First-principles data

formula	symmetry	case	functional	result
ordered Zr0.25Ti0.75O2	P1, triclinic	-1% biaxial strain in the (001) plane	GGA-PBE	longest O bond length in the first coordination shell 2.194 Å; out-of-plane strain ε_⊥ for the (001) orientation 1.131 %
La3Fe5ZrO14	P321	-	PBE+U	cell volume per atom 14 Å³/atom
Pb2NbSnO6	P4/mmm	-	MS2	calculated electronic band gap 0.0 eV
NaVO2	C2/m	-	AM05	net spin moment 0.0 μB per atom